Calculated properties

crystal	space group	functional	remark	magnetic moment per atom [μ_B/atom]
Hf2Zr2Hg2CN2	P-3m1	r2SCAN	-	0.00
tin vanadium sulfide SnV$_{11}$S$_{16}$	P2/m, #10	r2SCAN	-	0.00
Cu$_{2}$Mn$_{3}$(AsO$_{4}$)$_{3}$	C2/c, #15	r2SCAN+U	the magnetic order is undecided	0.70
niobium manganese iron silicide Nb$_{2}$Mn$_{2}$FeSi	Cmcm, #63	r2SCAN	-	0.00
Ga$_{2}$SiSe$_{4}$	I222, #23	r2SCAN+rVV10	-	0.00
Ni$_{8}$Ir$_{2}$Zn$_{8}$PbTe$_{2}$	I4/mmm, #139	r2SCAN	-	0.00
Mg$_{2}$RhAl intermetallic	P6$_{3}$/mmc, #194	r2SCAN	-	0.00
calcium cobalt aluminum oxide CaCoAlO$_{4}$	Pnma, #62	r2SCAN	-	0.00
Ac2TeSe	P63/mmc	r2SCAN+rVV10	-	0.00
CaWO4	Pbcn	r2SCAN	-	0.00
hafnium titanium niobium carbide HfTiNb$_{2}$C$_{4}$	P2/m, #10	r2SCAN	-	0.00
CoNi8Cu6	P-3m1	r2SCAN	the magnetic order is undecided	0.50
Ti$_{16}$Ge$_{5}$N$_{12}$	R3m, #160	r2SCAN	-	0.00
potassium gallium germanide KGaGe	P4/nmm, #129	r2SCAN+rVV10	-	0.00
Na$_{2}$LiSi$_{2}$B$_{6}$	P$\bar{3}$m1, #164	r2SCAN	-	0.00
nickel monosilicide (NiSi)	P4/nmm, #129	r2SCAN	-	0.00